Nb3Ru4Cu (I4/mmm), (100) surface, 11.0 Å film by r²SCAN+rVV10+SOC (remark: doubtful: it includes the strain energy of another functional's geometry) → surface energy 2.83 J/m2
Ti<sub>2</sub>Te<sub>3</sub> (C2/m), (100) face, 6.0 Å film by PBEsol → surface energy 0.22 J/m2
Hf<sub>2</sub>S (P6<sub>3</sub>/mmc), (11-20) face, 5.0 Å film by BEEF-vdW (remark: doubtful: it includes the strain energy of another functional's geometry) → surface energy 1.89 J/m2
Y<sub>2</sub>PtGa<sub>2</sub> (C2/m), (010) face, 8.5 Å film by PET-OMAD-S (machine-learned potential) (remark: doubtful: the cells may differ in a second way, such as a distortion that only some of them made, so their differences needn't come from the stated change) → surface energy 1.36 J/m2